DFT results

Sr3PtIn3 [C2/m, no. 12] | r2SCAN | 46 component of the elastic stiffness tensor in Voigt notation 3.3 GPa